{"compound": "surface formed by adsorbing HBr on bare GaAs(110) at an areal density of 8.9 nm⁻²", "system": "cell area 1.35 nm²", "method": "r²SCAN+rVV10", "remark": "a rebuilt layer, which a real surface needn't reach", "q_As from Bader analysis before modification, averaged over surface As that will bond to 1 added H [e]": -0.69, "q_As from Bader analysis, averaged over surface As with 1 bonded added H, after modification [e]": -0.30, "mean d(As–Ga) of intact back bonds, pre-modification, surface As receiving 1 added H [angstrom]": 2.445, "average backbond length to Ga after the modification for surface As bound to 1 of the added H (intact backbonds only) [angstrom]": 2.445}
{"compound": "Ni(CH2CHCH2)2 adsorbed on Al-terminated Ni2Al3(10-11)", "method": "RPBE//rev-vdW-DF2", "remark": "the same calculation in rev-vdW-DF2 missed its lab check on binding energies; some starts fell apart, so it may be short-lived", "Gibbs adsorption energy within the harmonic approximation at 200 °C and 10 Pa [eV]": -0.87, "Gibbs adsorption energy within the harmonic approximation at 300 °C and 10 Pa [eV]": -0.61, "Gibbs adsorption energy within the harmonic approximation at 400 °C and 10 Pa [eV]": -0.35}
{"compound": "reaction ZrCpCl3* → ZrCpCl2* + Cl* on Si-terminated ZrSi2(021) (axes c < a < b)", "method": "rev-vdW-DF2", "remark": "this method missed its lab check; the barrier may be too low, as DFT didn't follow the whole path", "activation energy (Ea) relative to the adsorbed reactant state [eV]": 0.13, "apparent activation energy relative to the gas-phase reactant [eV]": -1.42}
{"compound": "V_O near the Al₂O₃/Al₀.₂₅Ga₀.₇₅N(0001) interface", "system": "Ga-face (0001) Al₀.₂₅Ga₀.₇₅N/amorphous Al₂O₃ interface 1, 0.8 Å on the a-Al₂O₃ side, bonded to 2 Al + 1 Ga", "method": "r2SCAN", "remark": "one site in one model; a lower structure may be missing; the same calculation in HSE06 missed its lab check", "effective electron correlation energy, U_eff, of the defect in charge state +1 [eV]": -0.08}
{"compound": "bare Co(0001)", "system": "band of the skeletal bend at C bonded to two C, Co and N (mixed with the Co-C stretch of C bonded to two C, Co and N; the highest in wavenumber of 3 such; one mode per cell) at the reacting site after the step aniline → NHPh* + H* (aniline dissociates at a bond to H), 0.8 nm² cell", "method": "r²SCAN+rVV10", "remark": "such values missed their lab check in r2SCAN+rVV10; the product may have lower forms", "harmonic frequency [cm-1]": 660}
{"compound": "4H-SiC(0001̄) with one H on each top C atom, after adsorbing 1.0 O per nm²", "system": "reaction O(g) → O(surface), cell area 0.98 nm²", "method": "rev-vdW-DF2//r²SCAN+rVV10", "remark": "r2SCAN+rVV10 missed its lab check on metals; a rebuilt layer, which a real surface needn't reach; on the hexagonally stacked one of this polytype's two terraces", "mean reaction energy between zero coverage and this coverage [eV]": -4.97}
{"compound": "polar tetragonal (P4mm) BaTiO₃(001) slab between the (001) faces of two short-circuited platinum electrodes", "system": "17 cation layers with TiO₂ termination, fcc Pt coherently strained to the film in-plane, ideal abrupt interfaces, single domain, full Nb substitution of the outermost cation plane at the top interface, polarization directed away from the bottom interface", "method": "LDA on r²SCAN+rVV10 geometries", "remark": "not checked against measurements; a band edge may be pinned at the Fermi level", "out-of-plane electric field E_film (negative if opposed to the polarization P) [MV/cm]": 0.5}
{"compound": "clean aluminum (111) surface", "system": "ordered monolayer of the amine C18H39N (R-NH2 → RNH2*, R = octadecyl), surface density 4.15 molecules per nm², 2 in each cell", "method": "BEEF-vdW on rev-vdW-DF2 geometries", "remark": "not checked against measurements; a thicker slab binds a little more weakly", "ΔE_rxn per molecule (vs uncoated surface + gas, negative if favourable) [eV]": -1.60}